Calculated properties

B1-MgO/B1-BeO (111) superlattice, 1 and 1 cation planes in turn, stress-free, space group R3 by r2SCAN+rVV10 (remark: not checked against measurements; the rock-salt cell is probably only metastable; the structure is a saddle, not a minimum) -> effective coordination number (ECoN) of Be 3.2, largest deviation of Be from its ideal lattice site 0.44 Å, largest deviation of O from its ideal lattice site 0.19 Å